Computed values

r²SCAN on r²SCAN+rVV10 geometries run on clean amorphous InGaZnO4, surface O atom (bonded to Ga, and to Si of the adsorbate; 0.2 Å below the adsorbate-free surface's top heavy atom) beside reacted SiCl4 (split into Cl3Si (on O and Zn) and Cl (on Ga)), areal coverage of 0.86 per square nanometer (remark: one small patch, and a learned potential made the glass; other products may be lower) finished: atoms-in-molecules (AIM) charge on O in the ground state = -1.45 e, final-state Bader charge of O, including the core-hole charge = -0.84 e
ωB97M-V/SMD//B3LYP-D4 run on second transition state in the aqueous cleavage of the Si-C bond of Si(OH)F2-CH2SiH3 (a cluster model of SiC or SiCO) by acid hydrolysis with H3O⁺, 3 further explicit waters, etchant at 1 mol/L, associative path; at this point: Si-C breaks and 3 H transfers finished: Wiberg bond order between the central Si and the leaving C = 0.49, central Si atomic charge (IAO) = 1.92 e, IAO partial charge of the leaving carbon atom = -1.09 e
LAK on r²SCAN geometries run on amorphous InGaZnO_x (In/Ga/Zn molar ratio 1/2/1), O atom (bonded to 1 In and 2 Ga; 2.83 Å from the defect) at interstitial H (charge -1; as a hydroxyl; nearest metals Ga at 2.4 Å, In at 2.5 Å, Ga at 2.8 Å, Ga at 2.9 Å and In at 3.0 Å) (remark: such values missed their lab check; a learned potential made the glass; it may ionize in a larger cell; metals trap two of the electrons, and in HSE06 such forms are almost never as stable as charge +1; includes a lasting rearrangement of the glass) finished: nuclear quadrupole coupling constant C_Q of ¹⁷O = 4.87 MHz
r2SCAN meta-GGA run on TiBaO3 in P4mm, #99, tetragonal perovskite structure, in shear on (010) along [001], other stresses relaxed (remark: in r2SCAN the structure is unstable, or nearly so, even before it's strained) finished: separation of the titanium–oxygen neighbours most extended by the load when sheared to 10.5% strain = 2.459 Å, separation of the titanium–oxygen neighbours most extended by the load when sheared to 12.2% strain = 2.555 Å, separation of the titanium–oxygen neighbours most extended by the load when sheared to 14% strain = 2.666 Å, separation of the titanium–oxygen neighbours most extended by the load when sheared to 14.8% strain = 2.723 Å, separation of the titanium–oxygen neighbours most extended by the load when sheared to 15.8% strain = 2.803 Å, separation of the titanium–oxygen neighbours most extended by the load when sheared to 17.5% strain = 2.989 Å
detailed balance with unit sticking on r²SCAN+rVV10//rev-vdW-DF2 run on Al(C2H5)2I on Al-terminated Al3Ti(110) (remark: the same calculation in rev-vdW-DF2 missed its lab check on binding energies; some starts fell apart, so it may be short-lived) finished: log10(kd/s⁻¹) for desorption at 200 °C = 3.3, log10(kd/s⁻¹) for desorption at 300 °C = 5.9, log10(kd/s⁻¹) for desorption at 400 °C = 7.6
HSE06 ΔSCF on r²SCAN+rVV10 geometries run on amorphous SiO2 with 2.1 OSiMe3 and 2.1 OH per nm², O atom (in CH2O2; bonded to H and C; donating an H bond to O) of reacted HCOOH (turned into C2H5O2 (with CH3 from the slab, on Si)), areal coverage of 0.69 per square nanometer (remark: not checked against measurements; one small patch, and a learned potential made the glass; the surface is metastable, as it has a lower form; other products may be lower) finished: ΔEB(O 1s) referenced to gas-phase HCOOH (O bonded to H and C) = -3.36 eV
r2SCAN meta-GGA run on ZrHfO4 in Cmmm, #65, Mg interstitial defect finished: Bader charge of the Mg atom in charge state +2 = 1.73 e
r2SCAN meta-GGA run on Si, substitutional Au atom, spin-polarized, total moment 2 μB at charge state +1 and 1 μB at charge state 0 (remark: the spin is unsure; a lower electronic state was found; other motions may carry the capture; such barriers missed their lab check, and real ones can be far lower) finished: Marcus barrier for electron capture in charge state +1 = 0.91 eV
r²SCAN+rVV10 run on bare (0001) face of ruthenium, methoxo(methyl)bis(methylcyclopentadienyl)hafnium adsorbed on a full inhibitor layer of pyridine (bound by pyridine → pyridine*; 2.5 per nm²), less one molecule per cell,, 1.57 nm² periodic slab model (remark: not checked against measurements) finished: molecular E_ads, negative for exothermic adsorption = -1.52 eV
r²SCAN+rVV10 run on bare TiN(100) slab, reaction EtSH → SH* + C2H5* (EtSH = ethanethiol), 1.16 nm² periodic slab model (remark: not checked against measurements) finished: final-state energy with products adsorbed, relative to reactants at infinite separation = -1.50 eV
rev-vdW-DF2 run on the reaction Mo(CH2CHCH2)Cp(CO)2* → Mo(CH2CHCH)Cp(CO)2* + H* on Mo(110) (remark: this method puts whole depositions too far uphill) finished: ΔrE for separately adsorbed species = -1.14 eV
PBE0-D3(BJ)/SMD//B3LYP-D4 run on aqueous Si–N bond cleavage in Si(NH2)2F-NHSiH3 (Si3N4 cluster model) by H2O with the assistance of NH3, 3 extra explicit H2O, [etchant] = 1 M, associative pathway (remark: this method missed its lab check; the change with temperature is unreliable; probably overstates the barrier, as another protonated group would leave first; another path, with a much lower barrier, may be taken instead; ωB97M-V's Si-N barriers are far below those from measured etch rates) finished: lg(k/s⁻¹) per bond from Eyring theory at 80 °C and c(etchant) = 1 mol/L = 4.3
BEEF-vdW on rescaled rev-vdW-DF2 geometries run on S substituting for one Al atom in the top layer of Al/Rh-terminated RhAl(110), off-site relaxation of S (remark: the same calculation in rev-vdW-DF2 missed its lab check on pure metals) finished: S-for-Al substitutional energy with μ(S) = E(H2S, gas) − E(H2, gas) and μ(Al) = E(solid Al) per atom = 0.95 eV, energy of the impurity at this site relative to the same kind of site 4.3 Å deep (negative means more stable here) = -2.98 eV
harmonic transition-state theory on r²SCAN+rVV10//rev-vdW-DF2 run on loss of one Br atom from adsorbed Al(CH3)Br2 to the Al/Sc-terminated Al3Sc(111) surface, leaving Al(CH3)Br* and Br* (remark: the same calculation in rev-vdW-DF2 missed its lab check on barriers) finished: log10 of the forward rate constant in s⁻¹ at 200 °C = 10.8, log10 of the forward rate constant in s⁻¹ at 300 °C = 11.0, log10 of the forward rate constant in s⁻¹ at 400 °C = 11.2, log10 of the reverse reaction rate per site in s⁻¹ at unit coverages and 300 °C = 8.9, log10 of the fraction of gas-phase collisions with the surface that lead to reaction at 300 °C = 0.0
rev-vdW-DF2 run on cyclo[CH2CH2CH2CH2CH2] adsorbed on Si-terminated NbSi2(10-12) finished: longest C-C bond length in the adsorbate = 1.55 Å
r2SCAN meta-GGA run on monoclinic HfO2 in P21/c, Zr on Hf's site next to interstitial N, charge +3, C1 symmetry, local vibrational mode: the highest of 2 (remark: the structure may be metastable in r2SCAN) finished: proportion of the vibrational mode's kinetic energy localised on the nitrogen of the defect = 0.72, modal KE fraction (O neighbour, 1.39 Å from defect N) = 0.13, modal KE fraction (O neighbour, 1.44 Å from defect N) = 0.08, modal KE fraction (O neighbour, 1.43 Å from defect N) = 0.07